## MgCoO2 (Cm)
PBE results
remark: not the ground state
average nearest-neighbor distance at the 4-coordinate Co site: 1.991 Å

## IrNiGeSi (Pmc21), +3.6% uniaxial strain along [001], other dimensions held
r2SCAN results
average nearest-neighbor distance ⟨dNN⟩: 2.384 Å
shortest bond length from Ge to its first coordination sphere: 2.374 Å
d_max from Ge to its first coordination shell: 2.855 Å

## SrMgOS (R3m, no. 160), at a pressure of 16 GPa
revPBE results
computed Eg (direct): 2.695 eV

## SnNF (F-43m)
HSE06 results
computed VBM–CBM gap: 1.3 eV

## KLaTi2O6 (Amm2), -0.5% biaxial strain in the (001) plane
RPBE results
atomic volume: 13 Å^3/atom

## AlInGa2O6 (P-3m1), -0.5% biaxial strain in the (0001) plane
PBEsol+D3 results
remark: doubtful
hole effective mass (harmonic mean over directions): 1.629 m0

## Sr2RuNbO6 (I4/m), +1.5% biaxial strain in the (001) plane
PBE results
strain perpendicular to the (001) plane: -0.952 %

## LaLuO3 (P63/mmc, no. 194)
MACE-MPA-0 (machine-learned potential) results
lowest Γ-point phonon frequency excluding acoustic modes (imaginary reported as negative): 54.95 1/cm

## BAsO4 (I-4, no. 82), lattice fixed to that of BPO4
PBEsol results
average nearest-neighbor distance ⟨dNN⟩: 1.506 Å
average nearest-neighbor distance at the 4-coordinate As site: 1.706 Å

## Rb2Pd3Se4 (Fddd, no. 70), +1% uniaxial deformation along [010], cell otherwise fixed
LAK results
computed VBM–CBM gap: 1.2 eV

## Ni3In5Sn3Sb (Amm2, no. 38)
LDA results
atomic volume: 21 Å^3/atom

## Ge4STe3 (Pm, no. 6), +2% uniaxial deformation along [001], cell otherwise fixed
r2SCAN results
computed VBM–CBM gap: 0.3 eV

## zinc blende SnGe
r2SCAN results
remark: doubtful
mean density of states in a window of roughly ±0.2 eV centred on EF: 0.015 states/eV per atom

## NiAl4 (R-3m)
SevenNet-0 (machine-learned potential) results
ΔHf: -0.2 eV/atom

## In3GaP3As (R3m), -2% biaxial strain in the (0001) plane
GFN1-xTB (tight binding) results
atomic volume: 25 Å^3/atom

## WMoO6 (Pm, no. 6)
rev-vdW-DF2 results
shortest bond length from Mo to its first coordination sphere: 1.678 Å
d_max from Mo to its first coordination shell: 2.101 Å